- orthorhombic TaNbP2 (space group No. 25): PET-OMAD-S (machine-learned potential) volume 15.5 Å³ per atom
- tetragonal NaCuSe (space group No. 129): MACE-MPA-0 (machine-learned potential) formation energy -0.60 eV per atom
- tetragonal VTaC2 (space group No. 123): GGA-PBE density of states within about 0.2 eV of the Fermi level 0.515 states/eV per atom, mean Fermi velocity 5.110 10⁵ m/s
- CsLiCrO4 (space group F-43m), (110) surface, 11.6 Å film: PBE0 (remark: doubtful) electron affinity 3.09 eV
- monoclinic Ga2AlAs3 (space group No. 8), neutral arsenic-on-aluminum antisite defect, periodic cell with 30 atoms: GGA-PBEsol mean outward shift of the defect site's first shell of neighbours 0.121 Å, largest shift of a host atom 0.140 Å
- tetragonal ZrCuSiAs (space group No. 129), neutral silicon-on-copper antisite defect, periodic cell with 32 atoms: optB86b-vdW density of states within about 0.4 eV of the Fermi level 0.316 states/eV per atom
- trigonal Zn3HgS2Te2 (space group No. 156): Stillinger-Weber (force field) (remark: doubtful: the cell and its end members may not have kept one structure) energy of mixing from Zn2STe and Hg2STe in the P3m1 structure -0.825 meV/atom
- AlB2-type TiB2, (11-20) surface plane, 10.6 Å thick layer: GGA-PBEsol mean distance to the nearest neighbour 1.929 Å, distance between the film's outermost nuclei 9.077 Å, shortest distance between two atoms 1.687 Å